Computed values

* barium strontium copper selenide (Ba3SrCu2Se4) [P1]: r2SCAN enthalpy of formation -1.8 eV/atom
* Mg-Ta-Mn compound MgTa2Mn [P4/mmm]: r2SCAN maximum local magnetic moment 3.51 μ_B, magnetization 0.62 T, absolute spin polarisation at the Fermi level 46 %, energy change from FM to the most stable non-FM ordering 4 meV per magnetic atom
* Ta2SiO7 [P21]: r2SCAN+rVV10 computed bandgap 3.9 eV
* La3As4 [P-1]: r2SCAN+rVV10 volume per atom 28 A^3/atom